First-principles data

A nearest-neighbor Ba_Hf–N_O pair in monoclinic HfO₂ (P2₁/c, #14) (defect charge +3, O site with CN = 3, C1 point symmetry) was studied in r²SCAN, where its ⟨d(N–O)⟩ over 2 O neighbors of the defect N equals 1.264 Å and its total magnetic moment (spin contribution) equals 0 μ_B.
The reaction O-H* + Ru(EtCp)2 → O-Ru(EtCp)* + EtCpH (Ru(EtCp)2 = bis(ethylcyclopentadienyl)ruthenium) at a full inhibitor layer of butanethiol (bound by BuSH + OH* → C4H9S* + H2O; 3.0 per nm²), less one molecule per cell, on hydroxylated monoclinic ZrO2(-111), with 4.5 bridging OH per nm² (1.33 nm² cell) was studied in optB88-vdW//r²SCAN+rVV10 (remark: not checked against measurements; from a constrained structure, not a true saddle), where its E_TS − E(separated reactants) equals 1.14 eV, its reaction barrier from the adsorbed state equals 2.48 eV and its E_TS(inhibited) − E_TS(uninhibited), each at its best site equals 0.61 eV.